CaP₄ (P2₁/c, no. 14); HSE06 hybrid DFT; computed largest Eg near the Fermi energy 1.123 eV; computed energy separation between the highest filled and lowest empty states 1.123 eV
ZnGeO₃ (zinc metagermanate) (Pnma, no. 62), Pd substituting for Ge, 1 in every 8 substituted; HSE06 hybrid DFT; computed largest Eg near the Fermi energy 3.485 eV; computed energy separation between the highest filled and lowest empty states 3.485 eV
ZnTiF₆ (zinc hexafluorotitanate) (R3̄, no. 148), Ga substituting for Zn, 1 in every 4 substituted; HSE06 hybrid DFT; computed largest Eg near the Fermi energy 5.560 eV; computed energy separation between the highest filled and lowest empty states 0.049 eV; total spin magnetic moment of the cell 1 Bohr magnetons; largest single-site spin moment (m_max) 0.267 Bohr magnetons
Mg₂Hg₂ZnS₅ (Cm, no. 8), neutral S vacancy (next to 1 Hg, 1 Mg and 2 Zn), 30-atom supercell; HSE06 hybrid DFT; computed largest Eg near the Fermi energy 2.570 eV; computed energy separation between the highest filled and lowest empty states 2.570 eV
anatase titanium dioxide, Nb substituting for Ti, -1% equibiaxial strain parallel to (001), Nb doping level 25%; PBE0 (remark: doubtful: the moment doesn't fit the electron count, so bands are partly filled on this k-mesh); computed largest Eg near the Fermi energy 3.396 eV; computed energy separation between the highest filled and lowest empty states 0.000 eV; total spin magnetic moment of the cell 0.630 Bohr magnetons; largest single-site spin moment (m_max) 0.238 Bohr magnetons [experiment: undoped TiO2 (anatase, I41/amd): band gap = 3.2 eV (bulk value)]
Rb₂SnSb₂ (Ibam, no. 72), neutral Rb vacancy, 30-atom supercell; HISS; computed largest Eg near the Fermi energy 1.134 eV; computed energy separation between the highest filled and lowest empty states 0.158 eV; total spin magnetic moment of the cell 1 Bohr magnetons; largest single-site spin moment (m_max) 0.258 Bohr magnetons
Na2MoF6 (P-31m); HSE06 hybrid DFT; computed largest Eg near the Fermi energy 4.018 eV; computed energy separation between the highest filled and lowest empty states 2.260 eV; largest single-site spin moment (m_max) 1.306 Bohr magnetons
MgZnIn₄O₈ (R3m, no. 160), neutral O vacancy (next to 3 In and 1 Zn), 28-atom supercell; HSE06 hybrid DFT; computed largest Eg near the Fermi energy 0.957 eV; computed energy separation between the highest filled and lowest empty states 0.957 eV